First-principles data

SevenNet-0 (machine-learned potential) predicts that LiNaHgF6 in P312 (remark: doubtful: it relaxed to a cell whose proportions differ from the given one's by over 8%) has an elastic tensor component C44 of 6.53 GPa, a Hill-averaged Poisson ratio of 0.385, a polycrystalline longitudinal elastic wave velocity v_l of 3.044 km s⁻¹, a polycrystalline shear wave velocity of 1.318 km s⁻¹ and an elastic Debye temperature θ_D of 187.2 K. EAM (force field) gives ZrTiPd in I4mm (remark: doubtful: it relaxed to a cell whose proportions differ from the given one's by over 8%) an elastic tensor component C44 of 67.82 GPa, a Hill-averaged Poisson ratio of 0.412, a polycrystalline longitudinal elastic wave velocity v_l of 4.952 km s⁻¹, a polycrystalline shear wave velocity of 1.915 km s⁻¹ and an elastic Debye temperature θ_D of 242.9 K. Stillinger-Weber (force field) gives ZnHgS2 in P3m1 an elastic tensor component C44 of 22.66 GPa, a Hill-averaged Poisson ratio of 0.353, a polycrystalline longitudinal elastic wave velocity v_l of 4.471 km s⁻¹, a polycrystalline shear wave velocity of 2.132 km s⁻¹ and an elastic Debye temperature θ_D of 253.6 K. PET-OMat-S (machine-learned potential) predicts that CsRbLi2Te2 in P4mm has an elastic tensor component C44 of 7.08 GPa, a Hill-averaged Poisson ratio of 0.256, a polycrystalline longitudinal elastic wave velocity v_l of 2.702 km s⁻¹, a polycrystalline shear wave velocity of 1.548 km s⁻¹ and an elastic Debye temperature θ_D of 157.0 K. GGA-PBEsol predicts that Cd2AgZn in P4mm has an elastic tensor component C44 of 19.61 GPa, an unscreened plasma energy averaged over polarisation directions of 8.583 eV, a Drude ħω_p (ab-plane component) of 8.565 eV, a c-axis Drude plasma frequency of 8.620 eV, a direction-averaged ρλ of 9.645 10⁻¹⁶ Ω m² and a resistivity–mean free path product in the basal plane of 9.693 10⁻¹⁶ Ω m². MACE-MPA-0 (machine-learned potential) gives Ir2InGa in P4/mmm an elastic tensor component C44 of 63.48 GPa, a Hill-averaged Poisson ratio of 0.358, a polycrystalline longitudinal elastic wave velocity v_l of 4.427 km s⁻¹, a polycrystalline shear wave velocity of 2.082 km s⁻¹ and an elastic Debye temperature θ_D of 279.0 K. PET-OMAD-S (machine-learned potential) predicts that Nb3W2Mo2 in R-3m has an elastic tensor component C44 of 83.47 GPa, a Hill-averaged Poisson ratio of 0.351, a polycrystalline longitudinal elastic wave velocity v_l of 5.101 km s⁻¹, a polycrystalline shear wave velocity of 2.442 km s⁻¹ and an elastic Debye temperature θ_D of 322.7 K. PET-MAD-S 1.6 (machine-learned potential) predicts that BiInF6 in R-3 (remark: doubtful: it relaxed to a cell whose proportions differ from the given one's by over 8%) has an elastic tensor component C44 of 27.38 GPa, a Hill-averaged Poisson ratio of 0.175, a polycrystalline longitudinal elastic wave velocity v_l of 2.513 km s⁻¹, a polycrystalline shear wave velocity of 1.577 km s⁻¹ and an elastic Debye temperature θ_D of 203.9 K. MACE-MPA-0 (machine-learned potential) predicts that Cs2Ag2SeTe in P-6m2 has an elastic tensor component C44 of 9.64 GPa, a Hill-averaged Poisson ratio of 0.254, a polycrystalline longitudinal elastic wave velocity v_l of 2.698 km s⁻¹, a polycrystalline shear wave velocity of 1.548 km s⁻¹ and an elastic Debye temperature θ_D of 154.3 K. PET-OMAD-S (machine-learned potential) gives Ta4Zr2C3 in P3m1 an elastic tensor component C44 of 59.25 GPa, a Hill-averaged Poisson ratio of 0.305, a polycrystalline longitudinal elastic wave velocity v_l of 4.944 km s⁻¹, a polycrystalline shear wave velocity of 2.616 km s⁻¹ and an elastic Debye temperature θ_D of 357.1 K. MACE-MPA-0 (machine-learned potential) predicts that Ti2GeO in R3m (remark: doubtful: it relaxed to a cell whose proportions differ from the given one's by over 8%) has an elastic tensor component C44 of 40.49 GPa and a Hill-averaged Poisson ratio of 0.382. GGA-PBEsol gives Cd2Zn2SeTe3 in P3m1 an elastic tensor component C44 of 13.96 GPa, a Hill-averaged Poisson ratio of 0.338, a polycrystalline longitudinal elastic wave velocity v_l of 3.446 km s⁻¹, a polycrystalline shear wave velocity of 1.705 km s⁻¹ and an elastic Debye temperature θ_D of 184.3 K.